Calculated properties

* Si2GeSb3Te9 (Cm): r2SCAN+rVV10 DOS near E_F (about ±0.4 eV) 0.401 states/eV per atom
* tetragonal intermetallic Co2NiAl5 (#107): DFT-r2SCAN E_form -0.37 eV atom⁻¹
* Ni7Al (I4/mmm), (100) surface, 7.0 Å film: DFT-r2SCAN surface energy 2.52 J/m2
* orthorhombic intermetallic ScAl2 (#65), neutral Al self-interstitial, 72-atom simulation cell: DFT-HSE06 DOS near E_F (about ±0.4 eV) 0.320 states/eV per atom
* Zr2NiSi3 (Fmmm), neutral Ni-on-Si antisite (site 2 of 2), 24-atom cell, from the pure elements: DFT-PBEsol E_f 0.41 eV
* orthorhombic OPScSr (#26), neutral O self-interstitial, 32-atom simulation cell: r2SCAN+rVV10 computed largest energy gap near the Fermi level 1.733 eV, computed HOMO-LUMO gap 1.733 eV
* tetragonal intermetallic Pd5Cu4 (#139), (101) face, 6.7 Å thick film: DFT-r2SCAN DOS near E_F (about ±0.2 eV) 0.817 states/eV per atom
* cubic intermetallic W6IrAl (#200), substitutional Hg on the Al site, 1 of 4 replaced: DFT-r2SCAN ΔE_sub 3.03 eV
* trigonal intermetallic Mg3RhAg2 (#164), (10-10) face, 7.8 Å thick film: mTASK work function φ 3.27 eV
* tetragonal intermetallic Rh3CoGa4 (#123): DFT-r2SCAN volume per atom 13.1 A^3/atom
* tetragonal intermetallic TaPd2Cu (#139), (100) face, 7.7 Å thick film: DFT-r2SCAN work function φ 4.85 eV
* reidite (zirconium(IV) silicate) (#88), substitutional Br on the O site, 1 of 16 replaced: DFT-HSE06 lattice parameter along the a axis 4.864 Å, c 10.71 Å, average nearest-neighbor distance at the doped site 2.418 Å, volume change per atom 8.007 %
* orthorhombic intermetallic MoNi5 (#65), substitutional Pd on the Ni site (site 3 of 3), 1 of 30 replaced: DFT-HSE06 DOS near E_F (about ±0.4 eV) 0.546 states/eV per atom
* tetragonal intermetallic Hf5CuZn4 (#123): MACE-MPA-0 (machine-learned potential) c44 81.86 GPa, ν (Hill average) 0.310, polycrystalline P-wave velocity 3.907 km/s, polycrystalline transverse sound velocity 2.050 km/s, Debye temperature (elastic) 262.0 K
* tetragonal rubidium potassium fluoride (Rb4KF5) (#87), (100) face, 8.8 Å thick film: DFT-r2SCAN conduction band minimum below the vacuum level 0.37 eV
* cubic intermetallic MgLaCuZn (#216), (110) face, 12.2 Å thick film: DFT-HSE06 work function φ 2.93 eV
* tetragonal intermetallic Mg4ZrZn5 (#123), (110) face, 6.8 Å thick film: DFT-HSE06 (remark: doubtful: it includes the strain energy of another functional's geometry) surface energy 0.96 J/m2
* triclinic Hg2Se2Te5Zn5 (#1), neutral Te-on-Se antisite defect (next to 4 Zn), 28-atom supercell, elemental reference states: PET-OMat-S (machine-learned potential) E_f 0.34 eV
* barytocalcite BaC2CaO6, (010) face, 7.8 Å thick film: DFT-PBEsol conduction band minimum below the vacuum level 1.63 eV
* hexagonal AuC2SiTa4 (#187), (11-20) face, 7.9 Å thick film: DFT-PBEsol surface energy 2.79 J/m2
* trigonal hafnium vanadium carbide (Hf2VC3) (#164), (10-10) face, 5.5 Å thick film: DFT-r2SCAN mean distance to the closest neighbouring atom 2.059 Å, film thickness t from the outermost nuclear positions 4.602 Å, smallest interatomic separation 1.937 Å
* Ba2InTe4 (P21/m), Y substituting for Ba (11-fold site), 1 in 8: TASK (remark: doubtful: the cells may differ in a second way, such as a distortion that only some of them made, so their differences needn't come from the stated change) DOS near E_F (about ±0.4 eV) 0.117 states/eV per atom
* tetragonal AlNNiO (#129), (101) face, 6.3 Å thick film: DFT-PBEsol ionisation energy 4.50 eV
* monoclinic Ca2InLaS2Se2 (#10): MACE-MPA-0+D3(BJ) (machine-learned potential) volume per atom 26.1 A^3/atom